{"compound": "the reaction SiH2Cl* → SiHCl* + H* on Mo(321)", "method": "RPBE//rev-vdW-DF2", "activation barrier relative to the adsorbed reactant [eV]": 0.09}
{"compound": "CH2C(CH)CH2(ads) → CH2C(C)CH2(ads) + H(ads) on the Ru(0001) surface", "method": "RPBE//rev-vdW-DF2", "activation barrier relative to the adsorbed reactant [eV]": 0.30}